formula  space group  functional  electron-phonon coupling parameter  electron MFP at room temperature [nm]
Nb3VCN2  Immm  r2SCAN meta-GGA  0.918  2.425